MACE-MPA-0 (machine-learned potential) run on ordered In₀.₅Al₁.₅O₃ (#146), ordered, space group R3, 50% unlike pairs finished: atomic volume = 9.7 Å³ per atom
r²SCAN run on calcium manganese fluoride (CaMn₂F₁₀) (#5) finished: magnetic moment = 0.46 Bohr magnetons per atom
PET-MAD-S 1.6 (machine-learned potential) run on barium magnesium bromide (Ba₂MgBr₆) (#164) finished: formation energy from the elements = -2.26 eV atom⁻¹
r²SCAN run on 21R-SiC finished: calculated smallest direct gap = 3.385 eV [lab value: SiC (cubic, F-43m): smallest direct gap = 6.0 eV (300 K)]